Simulation summary

We ran r2SCAN+rVV10 on RbGa3F8 in P-1 and found that its bulk modulus is 12 GPa.
When DyCu4Al8 in I4/mmm (face: (0 0 1)) is calculated with r2SCAN, with faces that a learned potential relaxed and DFT didn't, the 5 nm particle formation energy from slabs optimized with a machine learning potential rather than DFT is -0.185 eV atom⁻¹.
When Li8ThTe6 in R-3 is calculated with r2SCAN+rVV10, the formation enthalpy is -1.22 eV atom⁻¹.
We ran PBEsol+DMFT at 600 K, paramagnetic on perovskite samarium manganite (double counting: following, kelvin: 600) (remark: 4f levels left out; 4f moments left out) and found that its energy gap from paramagnetic DMFT is 1.2 eV, its largest long-lived local moment along one axis in paramagnetic DMFT is 3.90 μ_B and its largest equal-time local moment along one axis in DMFT is 3.97 μ_B.
When Cs2Sr2HfTi2O8F2 in Fmm2 is calculated with r2SCAN+rVV10, the net magnetization is 0.00 μB/atom.
When NaMoSeS in P-1 is calculated with DFT (r2SCAN), the atomic volume is 18.7 Å³ per atom.
When Na15MgRh8F48 in P312 is calculated with DFT (r2SCAN), the formation enthalpy is -2.41 eV atom⁻¹.
We ran DFT (r2SCAN) on cubic scandium oxide and found that its formation enthalpy is -3.86 eV atom⁻¹. In the lab, it shows a formation enthalpy of -1909 kJ/mol (C-type (bcc), 298.15 K).
When W5As4 in I4/m is calculated with PBEsol, with faces that a learned potential relaxed and DFT didn't, the 5 nm particle formation energy from slabs optimized with a machine learning potential rather than DFT is 0.144 eV atom⁻¹.
We ran DFT (r2SCAN) on KYO2 in R-3m and found that its self-trapping energy of the hole polaron is 0.51 eV and its position of the hole polaron level relative to the valence band edge is 1.48 eV.
We ran DFT (r2SCAN) on C15 ZrZn2 in Fd-3m and found that its bulk modulus is 113 GPa.
We ran DFT (r2SCAN) on La2HfN2S2 in I41/acd and found that its bulk modulus is 105 GPa.